Computed values

Calculations on PrScS3 (space group Pnma) with r2SCAN shifted to the HSE06 gap yield a na(589 nm) of 2.84, a nb(589 nm) of 2.76 and a real part of the refractive index for E ∥ c at 589 nm of 2.78. Calculations on K2TlCdF5 (space group Immm) with r2SCAN shifted to the HSE06 gap yield a na(589 nm) of 1.58, a nb(589 nm) of 1.58 and a real part of the refractive index for E ∥ c at 589 nm of 1.57.